First-principles data

Calculations on AlTiV2O6 [R3, rhombohedral] with r2SCAN+U yield a separation of the two highest valence bands in the VBM spin channel of 0.09 eV. Calculations on PdZrF6 [P-31c, trigonal] with r²SCAN yield a separation of the two highest valence bands in the VBM spin channel of 0.00 eV. With r2SCAN+U, we obtain for Li2FeO3 [C2/m, monoclinic] a separation of the two highest valence bands in the VBM spin channel of 0.04 eV. Calculations on AlTi2V2S8 [Imm2] with r²SCAN yield a separation of the two highest valence bands in the VBM spin channel of 0.24 eV.